At the DFT (r2SCAN) level, LaAuAl [I41md] shows a magnetization M of 0.00 Bohr magnetons per atom.

According to DFT (r2SCAN), V2ReSi6 [C222] has a magnetization M of 0.00 Bohr magnetons per atom.

According to DFT (r2SCAN), MnRhAs [P4/nmm] has a magnetization M of 1.19 Bohr magnetons per atom.

At the r²SCAN+rVV10 level, AuInCl4 [C2/c] shows a magnetization M of 0.00 Bohr magnetons per atom.

According to DFT (r2SCAN), RbInH3 [Pm-3m] has a magnetization M of 0.00 Bohr magnetons per atom.

According to r²SCAN+rVV10, LuCr2Ga [Fm-3m] has a magnetization M of 0.00 Bohr magnetons per atom.

At the r²SCAN+rVV10 level, Tl2SiP2 [Ibam] shows a magnetization M of 0.00 Bohr magnetons per atom.

At the DFT (r2SCAN) level, CaHF (calcium hydride fluoride) [F-43m] shows a magnetization M of 0.00 Bohr magnetons per atom.

According to optB86b-vdW, K2InBrCl2 [Immm] has a magnetization M of 0.00 Bohr magnetons per atom.

According to DFT (r2SCAN), Mg4Pt3Sb4 [I-42m] has a magnetization M of 0.00 Bohr magnetons per atom.

According to r²SCAN+rVV10, Ni6HgIn5 [Pmm2] has a magnetization M of 0.00 Bohr magnetons per atom.

According to r²SCAN+rVV10, TiTcRuSb [P4/nmm] has a magnetization M of 0.00 Bohr magnetons per atom.

According to r²SCAN+rVV10, SnSbBr [P3m1] has a magnetization M of 0.00 Bohr magnetons per atom.

According to DFT (r2SCAN), LiV2ReO9 [P2] has a magnetization M of 0.00 Bohr magnetons per atom.

At the hybrid DFT (HSE06) level, AgGaTe2 (silver gallium telluride) [P-4m2] shows a magnetization M of 0.00 Bohr magnetons per atom.

At the hybrid DFT (HSE06) level, NaAcS2 [R-3m] shows a magnetization M of 0.00 Bohr magnetons per atom.